Calculated properties

crystal	space group	case	method	result
La2Cu3AuAs4	C222	Pd substituting for Cu (4-fold site), 1 in 9	r2SCAN	a 6.278 Å; b-axis length 6.264 Å; unit cell dimension c 9.817 Å; ⟨d⟩ from the doped site to its 4 NNs 2.723 Å; volume change per atom 0.139 %
Ge<sub>4</sub>C	P-1	Bi substitutional on Ge (site 1 of 4), 1 in 24	r2SCAN	a 3.780 Å; b-axis length 5.295 Å; unit cell dimension c 9.820 Å; ⟨d⟩ from the doped site to its 2 NNs 2.509 Å; volume change per atom 3.149 %
TeSe<sub>3</sub>O	P1	-	r2SCAN	a 4.416 Å; b-axis length 6.322 Å; unit cell dimension c 10.34 Å
La2IrPt3Si4	P-4m2	Pd substituting for Pt (4-fold site), 1 in 12	r2SCAN	a 4.243 Å; unit cell dimension c 10.02 Å; ⟨d⟩ from the doped site to its 4 NNs 2.485 Å; volume change per atom 0.242 %
Al<sub>2</sub>GaPAs<sub>2</sub>	P3m1	-	r2SCAN	a 3.966 Å; unit cell dimension c 19.41 Å
In2PSb	-	(110) film, about 9 Å thick	PBEsol	a 7.556 Å; b-axis length 7.556 Å; average nearest-neighbor distance ⟨d<sub>NN</sub>⟩ 2.602 Å; thickness between the outermost atoms 7.232 Å
hafnium niobium molybdenum carbide Hf<sub>3</sub>Nb<sub>2</sub>Mo<sub>3</sub>C<sub>4</sub>	P3m1	W substitutional on Mo (site 2 of 3), 1 in 12	r2SCAN	a 3.131 Å; unit cell dimension c 19.96 Å; ⟨d⟩ from the doped site to its 6 NNs 2.198 Å; volume change per atom 0.018 %
intermetallic Sc<sub>4</sub>Pd<sub>2</sub>Al	R-3m	-	r2SCAN	a 4.672 Å; unit cell dimension c 22.28 Å; calculated density 4.963 g cm⁻³; average nearest-neighbor distance ⟨d<sub>NN</sub>⟩ 2.794 Å; closest atom–atom distance 2.749 Å